CoAg4Cu3 in P3m1, biaxially strained by +1.5% in the (10-10) plane; SCAN+rVV10; density of states N(E) averaged over approximately EF ± 0.2 eV 0.369 states/eV per atom; degree of spin polarisation around EF -21.48 %; maximum local spin moment 1.873 μB
Y4BiTe3 in Fmmm; GGA-PBEsol; density of states N(E) averaged over approximately EF ± 0.4 eV 0.506 states/eV per atom
InHfTi2N4 in P2/m; r²SCAN; In-site bond length averaged over the 6 nearest neighbours 2.261 Å
CsHg2TlTe4 in I222; TM; formation enthalpy -0.32 eV/atom
Rb2CuAuC4 in P4/mmm; PET-MAD-S 1.6+D3(BJ) (machine-learned potential); formation enthalpy 0.19 eV/atom
MoSi2-type Cr2Al, uniaxial ε_[100] = +2%, ε⊥ = 0; HSE12; density of states N(E) averaged over approximately EF ± 0.2 eV 0.398 states/eV per atom; average electron speed at the Fermi level 5.536 10⁵ m/s
ordered PbS0.25Se0.5Te0.25 in Cccm; mBJ; onset of the high-absorption region (α ≥ 10/μm) 1.865 eV; reflectance at 589 nm 49.85 %; refractive index at a wavelength of 589 nm 5.536; refractive index at a wavelength of 193 nm 0.886; 193 nm extinction coefficient 1.354
Ag3AlGa2S6 in P31c, +0.8% uniaxial strain along [11-20]; SG4 (remark: doubtful); hole effective mass mh* harmonically averaged over directions 0.586 m0
In4SiS4 in Cc, uniaxially strained by +1% along [010]; GGA-PBEsol; atomic volume 24.5 Å³/atom
CoIr3Ge2 in P3m1; GGA-PBEsol; magnetic moment per atom 0.19 μB per atom
Hf3TeSeS4, atomically thin sheet; r²SCAN; avg. NN distance rNN 2.588 Å; distance between the outermost atomic planes 3.459 Å; a 6.440 Å; unit cell dimension b 11.14 Å; Hf-site bond length averaged over the 6 nearest neighbours 2.621 Å
MnPd2Ni6 in C2/m; PET-OMat-S (machine-learned potential); bulk modulus K 148 GPa
ordered CsHgBrI1.5Cl0.5 in Pm, uniaxially strained by -0.8% along [001]; GGA-PBEsol (remark: doubtful); hole effective mass mh* harmonically averaged over directions 1.791 m0
Ba3Fe2GeO9 in P-3m1; GGA-PBEsol; magnetic moment per atom 0.53 μB per atom
Ca3Fe2O4Cl2 in I4/mmm; PET-OMat-S (machine-learned potential); elastic stiffness c44 19.90 GPa; Hill-averaged Poisson ratio 0.286; polycrystalline longitudinal sound velocity 5.607 km s⁻¹; vt (polycrystal) 3.068 km s⁻¹; elastic Debye temperature θD 408.4 K
MgWMn2B4 in Pmmm, on the lattice of MgCrMn2B4; r²SCAN; avg. NN distance rNN 1.967 Å; W-site bond length averaged over the 12 nearest neighbours 2.303 Å